{"compound": "SiH₂I₂ adsorbed on the silicon-terminated (112) face of tetragonal MoSi₂ already covered with 12.1 oxygen atoms per square nanometer", "system": "slab area 1.24 × 10⁻¹⁴ cm² per cell", "method": "rev-vdW-DF2", "remark": "this method missed its lab check on clean surfaces; the surface itself rearranges; the layer has a lower arrangement that the search missed; may include a further rebuilding of the surface", "adsorbate binding energy (negative = attractive) [eV]": -0.72}